{"formula": "BiCdClS2", "sg": "Pnma, No. 62", "xc": "DFT-r2SCAN", "crystal density [g/cm3]": 5.79, "formation energy ΔEcp relative to the most competing phases [meV per atom]": -16, "crystal binding energy relative to isolated atoms [eV per atom]": 2.90}
{"formula": "cubic pyrochlore scandium pyrogermanate", "case": "sodium at an interstitial site (Na_i)", "xc": "the study of a defect (r2SCAN, against HSE06's band edges, with one trapped carrier's self-interaction removed)", "energy of formation of the defect with the Fermi energy at the gap centre, in the growth limit that favours it [eV]": 3.56, "energy to form the interstitial from its elemental reservoir at a mid-gap Fermi level [eV]": 1.47}